{"formula": "Sr3CoRhO6", "sg": "C2/c, No. 15", "case": "at T = 300 K", "xc": "r2SCAN+U", "phonon frequency below which 50% of the heat is carried [cm-1]": 64, "phonon frequency below which 90% of the heat is carried [cm-1]": 185}
{"formula": "CaZrO3 (calcium zirconium oxide)", "sg": "R-3, No. 148", "case": "at T = 300 K", "xc": "r²SCAN", "phonon frequency below which 50% of the heat is carried [cm-1]": 69, "phonon frequency below which 90% of the heat is carried [cm-1]": 210}
{"formula": "Mg6CoMnO8", "sg": "P4/mmm, No. 123", "case": "at T = 600 K", "xc": "r2SCAN+U", "median mean free path of heat carriers [nm]": 49, "median phonon group velocity (heat-carrying modes) [km/s]": 5.1, "median relaxation time τ of the heat carriers [ps]": 10}
{"formula": "CaHfSi2O7", "sg": "C2, No. 5", "xc": "r²SCAN", "remark": "signs depend on the cell's orientation", "piezoelectric coefficient d14 [pC/N]": 8.1, "piezoelectric coefficient d16 [pC/N]": 4.4, "piezoelectric coefficient d21 [pC/N]": 1.1, "piezoelectric coefficient d22 [pC/N]": -0.7, "piezoelectric coefficient d23 [pC/N]": -1.4, "piezoelectric coefficient d25 [pC/N]": 1.6}
{"formula": "BiInS3", "sg": "P21/m, No. 11", "xc": "r2SCAN+rVV10", "mean atomic volume [Å³/atom]": 24.8}
{"formula": "C4H8ClLiO2", "sg": "P212121, No. 19", "xc": "r2SCAN+rVV10 and r2SCAN", "frequency of the strongest IR mode [cm-1]": 419, "integrated molar absorption coefficient of the strongest IR band [km/mol]": 189, "total integrated IR intensity [km/mol]": 1686, "highest polar LO phonon frequency [cm-1]": 3117}
{"formula": "PSe", "sg": "C2/m, No. 12", "case": "at T = 600 K", "xc": "r2SCAN+rVV10", "phonon thermal conductivity along the a axis [W/m·K]": 0.41, "lattice contribution to the b-axis thermal conductivity [W/m·K]": 5.6, "lattice thermal conductivity κl in the c direction [W/m·K]": 0.47}
{"formula": "Yb2AlSi2", "sg": "P4/mbm", "xc": "r²SCAN", "percentage lattice strain Δa/a at 1% volume dilatation": 0.34, "relative change in cell parameter c (%) for a relative volume change of 1%": 0.31}
{"formula": "Sm2SiO4Se", "sg": "Pbcm, No. 57", "case": "at T = 600 K", "xc": "r²SCAN", "3rd-order/2nd-order force ratio in percent for thermal displacements with classical statistics": 20, "four-phonon percentage of the total scattering rate of heat-carrying phonons": 9, "coherence contribution to lattice thermal conductivity in percent": 23}
{"formula": "Ta2Si (ditantalum silicide)", "sg": "I4/mcm, No. 140", "xc": "PBEsol with spin–orbit coupling", "unscreened plasma energy ħω_pl [eV]": 2.8, "root-mean-square Fermi velocity [×10⁶ m/s]": 0.37, "logarithmic moment ωln of the Eliashberg function [meV]": 16, "coupling-weighted RMS phonon energy [meV]": 20, "λ⟨(ħω)²⟩ [meV²]": 99, "phonon energy at which the cumulative electron-phonon coupling λ(ω) reaches half its total [meV]": 15}
{"formula": "CsTmSiS4", "sg": "P212121", "xc": "r2SCAN+rVV10 and r2SCAN", "remark": "signs depend on the cell's orientation", "piezoelectric coefficient d14 [pC/N]": 0.6, "piezoelectric coefficient d25 [pC/N]": 3.5, "piezoelectric coefficient d36 [pC/N]": -2.0}
{"formula": "LaTaN3", "sg": "Cm, No. 8", "xc": "HSE06", "optical dielectric constant": 8.11, "refractive index": 2.85, "optical anisotropy Δn": 0.089, "below-gap reflectance": 0.231, "electronic part of the polarisability (αel) [Å³ per formula unit]": 11.4}